First-principles data

formula; symmetry; case; functional; linear thermal expansion at 300 K in dynamics under a potential corrected by DFT [10⁻⁶/K]
OsRuSi₂; No. 225; temperature: 1600; PET-MAD corrected by r2SCAN, by classical dynamics at 300 K; 9.3